Simulation summary

HSE06 hybrid DFT gives a bismuth–nitrogen defect pair (Bi_Si–N_i) in diamond cubic Si (M_tot = 1 μ_B at q = +1, M_tot = 0 μ_B at q = 0) (remark: such barriers missed their lab check, and real ones can be far lower) a Marcus capture barrier (hole capture at charge 0) of 0.00 eV.